YCu3P2 in P-3m1, No. 164; r2SCAN meta-GGA; shear elastic modulus: 28 GPa; Young modulus: 78 GPa
KZnSiO2(BO3) in I-4, No. 82, no spin; r2SCAN meta-GGA; E_f: -2.36 eV per atom
Fe7Co in Im-3m, No. 229, (100) surface plane, slab: large; r2SCAN meta-GGA; r2SCAN-calculated hydrogen adsorption energy ΔE_H: -0.39 eV; r2SCAN-calculated nitrogen adsorption energy ΔE_N: -1.46 eV; r2SCAN adsorption energy of H relative to that of N: 1.06 eV
La2Ni2Si in Cmcm, No. 63; DFT (PBEsol); cell volume per atom: 20.9 Å^3/atom
Cu2VO4 in I41/amd, No. 141, (001) surface plane; r2SCAN meta-GGA; surface energy γ: 0.57 J/m^2
Hf2CuAl3 in P63/mmc, No. 194; r2SCAN meta-GGA; K_0: 131 GPa
Cu2Si2O5 in Ccc2; r2SCAN+U+rVV10; total magnetic moment per atom: 0.00 Bohr magnetons per atom
Ag15Ge2P15N32 in P1, No. 1; r2SCANh; cell volume per atom: 11.1 Å^3/atom
K2Zr6O6N3 in P-31m, No. 162; r2SCAN meta-GGA; K_0: 117 GPa
PbP3 in R-3m; r2SCAN+rVV10; cell volume per atom: 23.1 Å^3/atom
Ti2FeCo5 in P4/mmm, No. 123, (102) surface plane; r2SCAN meta-GGA; surface energy γ: 2.58 J/m^2
Mg2PdAg in Fm-3m, No. 225, (110) surface plane, sites: 1; RPA, on RPBE's structures; E_ads(H) from the RPA: -0.16 eV
Bi2TeS2 in P3m1, No. 156; rev-vdW-DF2; cell volume per atom: 29.0 Å^3/atom
KTaAs2 in P-4m2, No. 115; r2SCAN+rVV10; total magnetic moment per atom: 0.00 Bohr magnetons per atom
Mn2Ni3Si in P63/mmc, (11-21) surface; r2SCAN meta-GGA; surface energy γ: 2.31 J/m^2
Cu12SbAs3 in R3c, No. 161; r2SCAN meta-GGA; shear elastic modulus: 35 GPa; Young modulus: 94 GPa